With GGA-PBEsol, we obtain for the (110) face of Ge [Ia-3] (H-passivated thin film, t = 4.9 Å) an E_vac − E_CBM of 3.44 eV.
With r²SCAN, we obtain for the (110) surface of zinc-blende GaAs [F-43m] (8.1 Å film) an E_vac − E_CBM of 3.88 eV. Experimentally, the (110) surface of GaAs (F-43m) has an electron affinity of 4.07 eV (single crystal, (110) face, photoelectric threshold minus gap).